When Mg_Zn–O_i in monoclinic indium gallium zinc oxide (P2/m) (Ga and Zn ordered in rows, charge -2, atom: Ga with 5 O at 1.87 to 1.99 Å, 1.9 Å from the defect) is calculated with r²SCAN, the QTAIM atomic charge of Ga in the ground state is 1.91 e and the change in Ga Bader charge relative to the perfect crystal is -0.02 e.

We ran r²SCAN on As_Ga in hexagonal gallium mononitride (charge +2, atom: Ga with 4 N at 1.92 to 2.04 Å, 3.2 Å from the defect) and found that its QTAIM atomic charge of Ga in the ground state is 1.62 e and its change in Ga Bader charge relative to the perfect crystal is 0.01 e.

We ran r²SCAN on V_Ga in beta-gallium sesquioxide (q = -3, 4-fold coordinated Ga site, host Ga–O bond lengths 1.84–1.87 Å) and found that its QTAIM charge of a single Ga atom 0.0 Å away from the defect centre is 1.97 e, its average net Bader charge of 2 oxygen atoms at a distance of 1.9 Å from the defect centre is -1.29 e, its average net Bader charge of 4 oxygen atoms at a distance of 2.0 Å from the defect centre is -1.29 e, its average net Bader charge of 4 gallium atoms at a distance of 2.8 Å from the defect centre is 1.96 e, its average net Bader charge of 3 gallium atoms at a distance of 3.4 Å from the defect centre is 1.90 e and its average net Bader charge of 2 oxygen atoms at a distance of 3.8 Å from the defect centre is -1.27 e.